Calculated properties

## triclinic K$_2$CS$_3$·2H$_2$O (P1)
HSE06 results
calculated electronic band gap: 2.80 eV

## Na3TlBr4 (Pm-3m)
r²SCAN results
calculated electronic band gap: 2.31 eV